First-principles data

According to r2SCAN+rVV10, NiAs-type vanadium monophosphide(20-21) surface (P63/mmc, #194) has a surface energy of 2.17 J m-2. According to r²SCAN, V5Si3N(10-11) surface (P63/mcm, #193) has a surface energy of 2.39 J m-2. At the r²SCAN level, the (101) face of Sc-Ni-Zn compound ScNiZn (Pnma, #62) (no spin) shows a surface energy of 1.56 J m-2. At the r²SCAN level, the (301) face of Co-Ni compound Co4Ni5 (I4/mmm, #139) shows a surface energy of 2.23 J m-2.